{"compound": "lead tetroxide", "space_group": "Pbam, orthorhombic", "system": "-0.5% uniaxial strain along [100]", "method": "HSE06", "first-shell O bond distance (max.) [angstrom]": 2.506}